Simulation summary

P-3m1 BaMg2Bi2(10-11) on Pmn21 Cu2ZnSiS4(010) by r2SCAN+rVV10 -> ideal work of separation 0.51 J/m^2, d_min (film–substrate) 2.63 Å, interfacial dipole -0.42 eV
P63/mmc Ti3AlC2(0001) on I4/mcm V5Si3(101) by r2SCAN+rVV10 -> ideal work of separation 4.22 J/m^2, d_min (film–substrate) 2.46 Å, ΔΦ (Ti3AlC2 relative to V5Si3) 0.46 eV
InGaZnO4(11-20) on top of hexagonal BN(0001) by r2SCAN+rVV10 -> ideal work of separation 0.40 J/m^2, d_min (film–substrate) 2.87 Å, interfacial dipole 0.36 eV
K2Te(111) on top of LuNbO4(110) by r2SCAN+rVV10 -> ideal work of separation 0.72 J/m^2, d_min (film–substrate) 2.46 Å, interfacial dipole -1.09 eV
P4/nmm InBi(001) on Fdd2 TiP2S6(110) by r2SCAN+rVV10 (remark: this method failed a lab check: work of separation) -> ideal work of separation 0.20 J/m^2
AlGa3N4(010) [wurtzite (11-20)] on top of CaSb2O6(10-12) by r2SCAN+rVV10 -> ideal work of separation 1.81 J/m^2, d_min (film–substrate) 1.84 Å, interfacial dipole 0.78 eV
Be(0001) on top of hexagonal La(0001) by r2SCAN+rVV10 -> ideal work of separation 2.81 J/m^2, d_min (film–substrate) 2.80 Å, ΔΦ (Be relative to La) 2.02 eV
Pd2Si(0001) on top of MoSe2(0001) by r2SCAN+rVV10 (remark: this method failed a lab check: work of separation) -> ideal work of separation 1.01 J/m^2
ZrTe3(001) on top of NdCd(100) by r2SCAN+rVV10 -> ideal work of separation 2.09 J/m^2, d_min (film–substrate) 3.16 Å, ΔΦ (ZrTe3 relative to NdCd) 1.99 eV
monoclinic ZrO2(110) on top of LiNbO3(11-20) by r2SCAN+rVV10 -> ideal work of separation 2.11 J/m^2, d_min (film–substrate) 1.93 Å, interfacial dipole -0.91 eV
P63/mmc SrIn2P2(0001) on P63/mmc MoTe2(0001) by r2SCAN+rVV10 -> ideal work of separation 0.76 J/m^2, d_min (film–substrate) 3.01 Å, interfacial dipole -0.05 eV
tetragonal MoO2(101) on top of Hf2S(0001) by r2SCAN+rVV10 -> ideal work of separation 4.62 J/m^2, d_min (film–substrate) 2.09 Å
Ni3Ge(110) on top of 1T'-MoTe2(001) by r2SCAN+rVV10 -> ideal work of separation 1.93 J/m^2, d_min (film–substrate) 2.45 Å, ΔΦ (Ni3Ge relative to MoTe2) -0.14 eV
Zn(0001) on an orthorhombic perovskite-type CaSnO3(001) substrate by r2SCAN+rVV10 (remark: this method failed its lab check) -> ideal work of separation 0.96 J/m^2, interfacial work of adhesion (bounded above by 2γ of the metal) 0.96 J/m^2, wetting angle 48 deg
Bi(0001) on NiGe(111) (MnP structure) by r2SCAN+rVV10 -> ideal work of separation 0.77 J/m^2, interfacial work of adhesion (bounded above by 2γ of the metal) 0.62 J/m^2, wetting angle 0 deg, equilibrium interface separation deq 2.17 Å
SrHg(100) on top of MnAs(10-10) by r2SCAN+rVV10 -> ideal work of separation 1.60 J/m^2, d_min (film–substrate) 2.88 Å, ΔΦ (SrHg relative to MnAs) -1.90 eV
Sr3V2O8(0001) on top of Nb2O5(100) by r2SCAN+rVV10 -> ideal work of separation 1.02 J/m^2, d_min (film–substrate) 1.96 Å, interfacial dipole -2.95 eV
CrB4(101) on top of Ge(100) by r2SCAN+rVV10 (remark: this method failed a lab check: work of separation) -> ideal work of separation 1.97 J/m^2
Ti(0001) on a TiSi2(001) (C49 type) substrate by r2SCAN+rVV10 (remark: this method failed its lab check) -> ideal work of separation 4.07 J/m^2, interfacial work of adhesion (bounded above by 2γ of the metal) 4.07 J/m^2, wetting angle 46 deg
YAlO3(110) on top of La2Si2O7(001) by r2SCAN+rVV10 -> ideal work of separation 2.02 J/m^2, d_min (film–substrate) 1.94 Å, interfacial dipole 0.45 eV
Au(111) on a cubic perovskite-type SrMoO3(110) substrate by r2SCAN+rVV10 -> ideal work of separation 1.36 J/m^2, interfacial work of adhesion (bounded above by 2γ of the metal) 1.36 J/m^2, wetting angle 84 deg, equilibrium interface separation deq 2.18 Å
Ag(001) on a Sn-terminated orthorhombic perovskite-type CaSnO3(010) substrate by r2SCAN+rVV10 (remark: this method failed a lab check: a work of adhesion's change between two substrates) -> ideal work of separation 1.22 J/m^2, interfacial work of adhesion (bounded above by 2γ of the metal) 1.22 J/m^2, wetting angle 93 deg
Ni(111) on GeO2(0001) (quartz structure) by r2SCAN+rVV10 (remark: this method failed a lab check: a work of adhesion's change between two substrates) -> ideal work of separation 0.43 J/m^2, interfacial work of adhesion (bounded above by 2γ of the metal) 0.43 J/m^2, wetting angle 146 deg
P4/nmm LaOF(001) on Fm-3m CrN(100) by r2SCAN+rVV10 -> ideal work of separation 1.16 J/m^2, d_min (film–substrate) 1.99 Å, interfacial dipole 0.18 eV
Sr(111) on V2C(111) (ζ-Fe2N structure) by r2SCAN+rVV10 -> ideal work of separation 1.83 J/m^2, interfacial work of adhesion (bounded above by 2γ of the metal) 0.86 J/m^2, wetting angle 0 deg, equilibrium interface separation deq 1.63 Å
ErAs(100) on top of YPt3(100) by r2SCAN+rVV10 -> ideal work of separation 3.22 J/m^2, d_min (film–substrate) 2.73 Å, ΔΦ (ErAs relative to YPt3) -1.23 eV
Cr2AlC(0001) on top of BiF3(100) by r2SCAN+rVV10 (remark: this method failed a lab check: work of separation) -> ideal work of separation 2.15 J/m^2
Fe2O3(01-12) on top of GdScO3(110) by r2SCAN+rVV10 -> ideal work of separation 1.96 J/m^2, d_min (film–substrate) 1.85 Å, interfacial dipole 1.30 eV
tetragonal MoO2(101) on top of GaP(110) by r2SCAN+rVV10 (remark: this method failed a lab check: work of separation) -> ideal work of separation 0.98 J/m^2
Ge(111) on top of CaSb2O6(10-11) by r2SCAN+rVV10 -> ideal work of separation 1.44 J/m^2, d_min (film–substrate) 1.80 Å, interfacial dipole -0.21 eV
CoAl2O4(110) on top of Ba3V2O8(01-12) by r2SCAN+rVV10 -> ideal work of separation 1.68 J/m^2, d_min (film–substrate) 1.88 Å, interfacial dipole 2.50 eV
Mg(0001) on Y-ended YB2(11−21) (aluminium diboride structure) by r2SCAN+rVV10 -> ideal work of separation 1.39 J/m^2, interfacial work of adhesion (bounded above by 2γ of the metal) 1.33 J/m^2, wetting angle 0 deg, equilibrium interface separation deq 2.09 Å